DFT results

MACE-MPA-0 (machine-learned potential) gives Ba2CaAu (space group No. 38) (remark: doubtful: it relaxed to a cell whose proportions differ from the given one's by over 8%) a lowest zone-centre optic mode frequency (negative when imaginary) of 44.22 cm^-1.
PBEsol predicts that Au2ZrCl6 (space group No. 164) has a ΔHf of -0.93 eV atom⁻¹.
PBEsol gives ordered NaAlS0.5Te0.5Se (space group No. 5) (in the unit cell of Ag2Al2STeSe2) (remark: without LO-TO splitting) a highest optical phonon frequency at Γ of 453 cm^-1.
AM05 gives Pd2ZnAl (space group No. 225) a density of states within about 0.4 eV of the Fermi energy of 0.363 states/eV per atom.
r2SCAN+rVV10 gives W4Se5Te3 (space group P3m1) (+3% uniaxial strain along [1-100], other dimensions held) an average nearest-neighbor distance ⟨dNN⟩ of 2.602 Å, a distance from tungsten to the closest atom in its first coordination shell of 2.545 Å and a first-shell W bond distance (max.) of 2.726 Å.
LDA predicts that Pb4GeSe2Te3 (space group R3m) (remark: doubtful: it includes the strain energy of another functional's geometry) has a ΔHf of -0.36 eV atom⁻¹.
PET-OMat-S (machine-learned potential) predicts that SrPb5Te6 (space group No. 12) has a lowest zone-centre optic mode frequency (negative when imaginary) of 20.66 cm^-1.
LAK predicts that Zr2C (space group P-3m1) (remark: doubtful: it includes the strain energy of another functional's geometry) has a ΔHf of -0.68 eV atom⁻¹.